Simulation summary

gaseous Ge(vinyl), name: vinylgermanium
functional: ωB97X-D3(BJ)
centre-to-ligand Ge–C distance: 1.952 Å